DFT results

With DFT-LDA, we obtain for CaF2-type NiSi2 a ΔEf of -0.45 eV/atom. As measured, it has a formation enthalpy of -20.7 kcal/mol, or -0.299 eV/atom (CaF2 type). Calculations on GaInO3 in R3c with GGA-PBE yield a ΔEf of -1.64 eV/atom. With r²SCAN, we obtain for Hf2O6PbSn in Amm2 a ΔEf of -2.80 eV/atom. With MACE-MPA-0 (machine-learned potential), we obtain for BCoHf in P-62m a ΔEf of -0.67 eV/atom. Calculations on Hg2MgS2Se in P3m1 with SevenNet-0 (machine-learned potential) yield a ΔEf of -0.52 eV/atom. Calculations on ordered Ba0.5Sr0.5HfO3 in P4/mmm with SevenNet-0+D3(BJ) (machine-learned potential) yield a ΔEf of -3.50 eV/atom. With DFT-LDA, we obtain for Mo2TiS6 in C2/m a ΔEf of -1.27 eV/atom. With PET-OMAD-S (machine-learned potential), we obtain for Mo4Ta3 in C2/m a ΔEf of -0.16 eV/atom. Calculations on Mg10Al3Tl in Cm with GGA-PBE yield a ΔEf of 0.00 eV/atom. With GGA-PBE, we obtain for Al6La2NiPd in P4mm a ΔEf of -0.63 eV/atom. Calculations on Ca2Pb3Sn3 in P-4m2 with PBE+SOC (remark: doubtful: it includes the strain energy of another functional's geometry) yield a ΔEf of -0.33 eV/atom. With GGA-PBE, we obtain for CuFeMn2O6 in R3 (remark: doubtful: it includes the strain energy of another functional's geometry) a ΔEf of -1.38 eV/atom. With PBEsol+D3, we obtain for AlGaMgSe4 in I-4 a ΔEf of -0.87 eV/atom. Calculations on Sr2ZrRuO6 in P4/mmm with GGA-PBEsol (remark: not the ground state) yield a ΔEf of -2.59 eV/atom. With DFT-LDA, we obtain for ordered GaTa0.5Nb0.5O4 in I-4m2 a ΔEf of -2.69 eV/atom. Calculations on romarchite (OSn) with vdW-DF-cx yield a ΔEf of -1.40 eV/atom. In experiments on it, the formation enthalpy is -285.8 kJ/mol (romarchite).